Simulation summary

PBE+D3(BJ) predicts that a substitutional antimony impurity at the selenium site (Sb(Se)) in ordered GaTe0.5Se0.5 (P63mc) (substituted fraction x = 1/8) (remark: doubtful: the moment doesn't fit the electron count, so bands are partly filled on this k-mesh) has a net spin magnetization integrated over the cell of 0.555 Bohr magnetons and a maximum local spin moment of 0.050 Bohr magnetons.

GGA-PBE gives ordered Hf0.5Zr0.5Ge(100) (Pmmn) (7.9-Å-thick slab) a γ_surf of 1.56 J m⁻².

GGA-PBEsol predicts that a (100) film of ordered W0.5Mo0.5Si2 (approximately 8 Å in thickness, {001}-oriented with respect to the parent tetragonal axes) has an a-axis length of 3.198 Å, a lattice parameter b of 6.396 Å, a ⟨dNN⟩ of 2.533 Å and a separation of the outermost nuclei along the surface normal of 6.308 Å.

r²SCAN gives GaTlTe2(100) (I4/mcm) (8.4-Å-thick slab) a valence band maximum below the vacuum level of 5.65 eV.

DFT-LDA gives neutral interstitial arsenic (As(i)) in Al2Ga4As5Sb (P3m1) (36-atom supercell) (remark: doubtful) a net spin magnetization integrated over the cell of 0.147 Bohr magnetons and a maximum local spin moment of 0.078 Bohr magnetons.

RPBE gives beta-PtI2(010) (P21/c) (17.0-Å-thick slab) (remark: doubtful: it includes the strain energy of another functional's geometry) a γ_surf of 0.29 J m⁻².

rev-vdW-DF2 predicts that GeS (R3m) has a calculated Eg of 0.45 eV. In experiments on GeS (orthorhombic distorted rocksalt, Pnma), the band gap is 1.7 eV.

PET-OMAD-S (machine-learned potential) gives a substitutional tungsten impurity at the titanium site (W(Ti)) (next to 2 C and 1 N) in Ti4CN (Cmmm) (substituted fraction x = 1/16) a substitution energy of 0.72 eV.

MACE-MPA-0 (machine-learned potential) predicts that ZrSiN2O (Cc) has a volume of 15.6 Å^3/atom.

r²SCAN predicts that CoSc2 (I4/mcm) has a D(E) averaged from about 0.2 eV below to about 0.2 eV above EF of 1.082 states/eV per atom.

GGA-PBE predicts that FeNi(11-20) (R-3m) (4.9-Å-thick slab) has a net spin moment of 1.74 μB per atom.

PBE+D4 gives the neutral hydrogen interstitial (H(i)) in Ga3InSe3S (P3m1) (32-atom cell, chemical potentials of the pure elements) (remark: doubtful: it includes the strain energy of another functional's geometry) an energy of formation of 1.41 eV.

optB88-vdW gives a sheet of NbMoO4 (remark: doubtful: the cell and its end members may not have kept one structure) a mixing energy relative to isostructural MoO2 and NbO2 sheets of -2.223 meV per atom.

DFT-LDA predicts that GaSc2N3(10-10) (P-3m1) (5.5-Å-thick slab) has a CBM depth below vacuum of 3.73 eV.

LDA (VWN) predicts that WNbSi4(010) (P21/m) (9.1-Å-thick slab) (remark: doubtful: it includes the strain energy of another functional's geometry) has a γ_surf of 2.44 J m⁻².

GGA-PBE gives a sheet of CrCl3 a calculated Eg of 1.90 eV.